| crystal | symmetry | theory | lowest photon energy with direct absorption coefficient α_dir ≥ 1 μm⁻¹ [eV] | computed absorption onset energy minus bandgap [eV] | lowest photon energy with direct absorption coefficient α_dir ≥ 10 μm⁻¹ [eV] | coefficient of direct absorption for 589 nm light [per μm] | ideal solar cell efficiency for a 0.5 μm thick absorber with direct absorption only [%] |
|---|---|---|---|---|---|---|---|
| ZnMn3O7 | R-3 | r2SCAN+U shifted to the HSE06 gap | 3.52 | 0.15 | 3.80 | 0.00 | 1.2 |